First-principles data

Q: What does M06-SX give for NaAgPtH$_6$ (P312)?
A: The calculated band-gap energy is 2.8 eV.

Q: What does PBEsol give for TiNiAg (I4mm)?
A: The elastic modulus C$_{13}$ is 116.2 GPa, the elastic modulus C$_{33}$ is 217.2 GPa, the elastic modulus C$_{44}$ is 79.13 GPa and the Poisson's ratio (Voigt–Reuss–Hill average) is 0.335.

Q: What does PBEsol give for B$_3$P$_2$Sb (Imm2) (+3.6% uniaxial strain along [100], other dimensions held)?
A: The calculated lowest direct band-gap energy E$_{dir}$ is 0.761 eV.

Q: What does PBEsol give for Co2In3 (P-3m1)?
A: The mean density of states in a window of roughly ±0.2 eV centred on E$_F$ is 0.935 states/eV per atom, the spin polarization near E$_F$ is -23.55 % and the largest local spin magnetic moment μ$_{spin}$ is 0.351 μ_B.